Crystal & Space group & Method & Remark & Energy of mixing from SiO2 and TiO2 in the P3121 structure [meV/atom] \\
\hline
monoclinic TiSi2O6 & C2, No. 5 & revPBE & doubtful: it includes the strain energy of another functional's geometry & 3.739 \\